First-principles data

r²SCAN gives AlGa$_3$Pt$_4$Ca$_2$ (space group P$\bar{4}$m2, no. 115) a density of states within about 0.4 eV of the Fermi level of 0.395 states/eV per atom.
r²SCAN+SOC gives Hf substituting for Zr (site 2 of 2) in Zr3V2C5 (space group R-3m) (1 in 12) (remark: doubtful: the cells may differ in a second way, such as a distortion that only some of them made, so their differences needn't come from the stated change) a density of states within about 0.4 eV of the Fermi level of 0.275 states/eV per atom.
GGA-PBEsol predicts that neutral O at an interstitial site in In$_2$Pt$_5$ (space group Cccm, no. 66) (28-site supercell) has a density of states within about 0.4 eV of the Fermi level of 0.531 states/eV per atom.
r²SCAN+SOC gives neutral antisite Se on the As sublattice (site 2 of 2) in BiY$_4$As$_2$Se (space group P2/m, no. 10) (32-site supercell) a density of states within about 0.4 eV of the Fermi level of 0.294 states/eV per atom.
r²SCAN+D3(BJ) predicts that neutral O at an interstitial site in MoNbS$_2$Se$_2$ (space group Pmm2, no. 25) (24-site supercell) has a density of states within about 0.4 eV of the Fermi level of 0.412 states/eV per atom.
GGA-PBEsol predicts that PtRu$_2$Co$_4$Nb$_5$ (space group Imm2, no. 44) has a density of states within about 0.4 eV of the Fermi level of 0.981 states/eV per atom, a shear modulus (Hill average) of 45.59 GPa, a Young's modulus (Hill average) of 128.7 GPa, a Poisson's ratio (Hill average) of 0.411, a longitudinal speed of sound in a polycrystal of 5.307 km/s and a transverse speed of sound in a polycrystal of 2.061 km/s.
r²SCAN gives a neutral Ti vacancy (site 3 of 4) in NbTi$_4$ZrN$_6$ (space group P3m1, no. 156) (48-site supercell) (remark: doubtful: the cells may differ in a second way, such as a distortion that only some of them made, so their differences needn't come from the stated change) a density of states within about 0.4 eV of the Fermi level of 0.369 states/eV per atom.
GGA-PBEsol predicts that Cd substituting for Zn in Zr3IrRhAuZn3 (space group P3) (1 in 9) has a density of states within about 0.4 eV of the Fermi level of 0.599 states/eV per atom.
HSE gives Si substituting for P in BaNbP2O8 (space group P-3m1) (1 in 6) a density of states within about 0.4 eV of the Fermi level of 0.215 states/eV per atom.
rVV10 predicts that a Sb atom occupying a S lattice site (site 1 of 6) in S3 Se1 V1 W1 (space group P3m1, no. 156) (sublattice concentration 1/18) has a density of states within about 0.4 eV of the Fermi level of 0.401 states/eV per atom, a spin polarisation near the Fermi level of -23.69 %, a net spin moment of the cell of 5.053 μB and a largest spin moment on one atom of 0.786 μB.
AM05 gives a neutral W vacancy in HfNb2WN4 (space group P-6m2) (32-atom cell) a density of states within about 0.4 eV of the Fermi level of 0.306 states/eV per atom.
r²SCAN predicts that a neutral Ta vacancy in Co$_4$NbTa (space group P$\bar{6}$m2, no. 187) (36-site supercell) has a density of states within about 0.4 eV of the Fermi level of 1.125 states/eV per atom, a spin polarisation near the Fermi level of -20.00 %, a net spin moment of the cell of 41.29 μB and a largest spin moment on one atom of 1.786 μB.
rev-vdW-DF2 gives neutral antisite S on the Se sublattice (next to 3 W) in WTaS$_2$Se$_2$ (space group P3m1, no. 156) (24-site supercell) a density of states within about 0.4 eV of the Fermi level of 0.366 states/eV per atom.
optB86b-vdW gives Y6Zn5Sn (space group C2/m) a density of states within about 0.4 eV of the Fermi level of 0.776 states/eV per atom.
r²SCAN+rVV10 predicts that a W-on-Hf substitution in CoHfSi (space group Pnma, no. 62) (W doping level: 12.5%) has a density of states within about 0.4 eV of the Fermi level of 0.574 states/eV per atom.
GGA-PBEsol predicts that AgCuNi$_{12}$Ir$_2$ (space group Cmmm, no. 65) has a density of states within about 0.4 eV of the Fermi level of 1.546 states/eV per atom, a spin polarisation near the Fermi level of -33.43 %, a largest spin moment on one atom of 0.563 μB and an energy of mixing from IrNi6Cu and IrNi6Ag in the Fmmm structure of 4.086 meV/atom.